Calculated properties

Calculations on the surface reaction MoOCl$_4$* + SiI$_3$* → MoOCl$_3$* + SiClI$_3$* on an Mo/Si-terminated (110) slab of tetragonal MoSi$_2$ with rev-vdW-DF2 (remark: this method missed its lab check; close to its periodic image, so may depend on the cell's size) yield a transition-state energy relative to the separately adsorbed reactants of 0.98 eV. Calculations on the reaction TiCpCl3* + SiH3* → TiCpCl2* + SiH3Cl* on Si/Ti-terminated Ti5Si3(0001) with RPBE//rev-vdW-DF2 (remark: the program warned about an electronic state) yield a transition-state energy relative to the separately adsorbed reactants of 2.37 eV. Calculations on the reaction Ru(dmpd)2* + O* → Ru(CH3C(CH)CHC(CH2)CH3)(dmpd)* + OH* on Ru(0001) (dmpd: 2,4-dimethylpentadienyl) with r²SCAN+rVV10//rev-vdW-DF2 (remark: the same calculation in rev-vdW-DF2 missed its lab check; a lower path, on which other bonds change too, may exist; the barrier may be far too high, as the path may not begin at the reactant's lowest pose) yield a transition-state energy relative to the separately adsorbed reactants of 1.64 eV.